## bixbyite indium oxide [Ia-3], F$_\text{i}$ defect, charge 0, spin 1/2, about C1 symmetry, nucleus: In with 6 O at 2.10 to 2.23 Å, 2.11 Å from the atom with the most spin
PBEsol on HSE06 geometries results
quadrupole coupling eQVzz/h of ¹¹⁵In: 140 MHz
net spin on the atom (in its Voronoi cell): -0.003 electrons

## InGaZnO$_{4}$ (IGZO) [P2/m], Li$_\text{Zn}$–N$_\text{O}$ center, Ga and Zn ordered in rows, charge +3, spin 1/2, on the O site with 2 Ga and 2 Zn at a mean 1.99 Å, about C1 symmetry, nucleus: In with 6 O at 2.08 to 2.24 Å, 3.05 Å from the atom with the most spin
DD-PBE0 on HSE06 geometries results
quadrupole coupling eQVzz/h of ¹¹⁵In: 155 MHz
net spin on the atom (in its Voronoi cell): 0.004 electrons

## m-hafnium oxide, In$_\text{Hf}$–V$_\text{O}$ center, charge +2, spin 1/2, on the O site with 3 Hf at a mean 2.08 Å, about C1 symmetry, nucleus: In with 6 O at 2.09 to 2.22 Å, part of the defect, 2.2 Å from the atom with the most spin
PBEsol on HSE06 geometries results
remark: the sign means little, as η is near 1
quadrupole coupling eQVzz/h of ¹¹⁵In: -186 MHz